First-principles data

Crystal	Space group	Theory	Result
Cu1 In5 Pd6	#71	r²SCAN	unscreened plasma energy of the conduction electrons 6.99 eV; minimum unscreened ħω_p over polarizations 6.63 eV; lowest volume plasmon energy Ep 11.80 eV; −Re(ε)/Im(ε) at a wavelength of 633 nm 1.2; solar absorptance of an opaque sample 28 %; visible light transmittance of a 10 nm film 55 %
La1 Ru1 Sn3	#107	r²SCAN	real dielectric function ε1(633 nm) 2.1; absorptive part ε2 of the complex permittivity for 633 nm light 21
Ga2 Nb1 V5	#55	r²SCAN	bulk resistivity times mean free path along the axis where the product is largest 20.4 ×10⁻¹⁶ Ω m²; degree of transport spin polarisation -3 %
C13H8AgF3N4O3S2	#2	r2SCAN+rVV10 shifted to the HSE06 gap	refractive index in the long-wavelength limit 1.84; optical dielectric constant 3.39; n at 589 nm 1.91; birefringence Δn at long wavelengths 0.484; refractive-index anisotropy at 589 nm 0.583; constringence 13
Ba4 N1 S1	#12	r2SCAN+rVV10	Drude plasma frequency 1.83 eV; rms band velocity at the Fermi level 2.63 ×10⁵ m/s; product of resistivity and mean free path 42.3 ×10⁻¹⁶ Ω m²; smallest intraband plasma frequency 1.03 eV; largest principal plasma frequency 2.46 eV; ρλ product along the best axis 24.1 ×10⁻¹⁶ Ω m²
As1 Ba8 N4	#12	r2SCAN+rVV10	magnetization 0.022 T; P(EF) 43 %
VMoF6	R-3	r2SCAN+U shifted to the HSE06 gap	direct optical absorption onset E_onset at 1 μm⁻¹ 2.76 eV; calculated energy difference ΔE (absorption onset minus band gap) 0.09 eV; direct optical absorption onset E_onset at 10 μm⁻¹ 2.82 eV; direct optical absorption coefficient α at λ = 589 nm 0.00 per μm; ideal solar conversion efficiency of a 0.5 micron thick PV cell without phonon-assisted absorption 5.2 %
V5W(PO4)6	P1	r2SCAN+U	electron effective mass for density of states calculations 17 mₑ; conduction band effective density of states Nc at 300 K 1.8e+21 cm⁻³; CB1–CB2 separation within the CBM spin channel 0.00 eV; energy offset to the CBM of the other spin channel 0.17 eV; hole DOS effective mass 18 mₑ; 300 K effective density of valence-band states NV 1.9e+21 cm⁻³
Nb12Sn3Te	Pmmm	r²SCAN	Drude plasma frequency 2.63 eV; rms band velocity at the Fermi level 2.17 ×10⁵ m/s; product of resistivity and mean free path 18.1 ×10⁻¹⁶ Ω m²; smallest intraband plasma frequency 2.54 eV; largest principal plasma frequency 2.69 eV; ρλ product along the best axis 17.4 ×10⁻¹⁶ Ω m²
C20H22N2O10S2Zn	C2/m	r2SCAN+rVV10	number of 2p electrons per carbon atom in filled states 2.8; occupied C 2p band center relative to the valence band maximum -4.78 eV; number of 2p electrons per oxygen atom in filled states 5.0; occupied O 2p band center relative to the valence band maximum -3.63 eV; number of 3p electrons per sulfur atom in filled states 1.5; occupied S 3p band center relative to the valence band maximum -6.86 eV
AcCmV2O8	#119	r2SCAN shifted to the HSE06 gap	direct optical absorption onset E_onset at 1 μm⁻¹ 4.72 eV; calculated energy difference ΔE (absorption onset minus band gap) 0.39 eV; direct optical absorption onset E_onset at 10 μm⁻¹ 5.20 eV; direct optical absorption coefficient α at λ = 589 nm 0.00 per μm; ideal solar conversion efficiency of a 0.5 micron thick PV cell without phonon-assisted absorption 0.0 %
F6 Mn1 Sn1 V1	#163	HSE	size of the largest magnetic moment inside any manganese atomic sphere 4.28 μ_B; size of the largest magnetic moment inside any vanadium atomic sphere 2.28 μ_B